F8 Sc2 Sr1 (13-1) surface (space group C2/m) by r2SCAN => specific surface energy 0.6 J/m^2
Mo1 Zn3 (space group I4/mmm), spin-orbit: if heavy by anisotropic Eliashberg theory in r²SCAN => anisotropic Eliashberg Tc with the r2SCAN functional (incl. SOC correction, if any) 0.7 K
SbAs (space group R3m) by r²SCAN+D4 => ΔEf 0.0 eV per atom
hexagonal WSi2 (space group P6222) by HSE06 => theoretical minimum direct band gap 1.14 eV